Simulation summary

tetragonal SrRe2O8 (space group I4/m, No. 87) by DFT-PBE -> formation energy -2.10 eV/atom